Computed values

crystal	space group	case	functional	mean surface energy [J/m²]	mean tensile surface stress averaged over directions [N/m]
tetragonal UIrSi3(101) slab	#107	terminated by Si over Si and Ir and, on the other side, terminated by U over Si	r²SCAN	1.52	1.5
hexagonal TiCrC2(0001) slab	#194	terminated by C over Cr and, on the other side, terminated by Ti over C	r²SCAN	4.22	-4.9
MoNiP	P-62m	(11-21) surface, ending in NiP over Mo and, on the other side, ending in 2 P over 2 Mo	r²SCAN	1.86	2.7
orthorhombic Ag2CdSnTe2Se2(001) slab	#42	terminated by a half-occupied layer of Ag over 2 Se and, on the other side, terminated by a half-occupied layer of Ag over 2 Te	r2SCAN+rVV10	0.33	0.1